DFT results

Within r2SCAN+rVV10, Y6Se5 in C2/m is found to have a product of resistivity and electron mean free path along the least favourable axis of 29.9 ×10⁻¹⁶ Ω m².

Within r²SCAN, PdSe in R3m is found to have a product of resistivity and electron mean free path along the least favourable axis of 42.5 ×10⁻¹⁶ Ω m².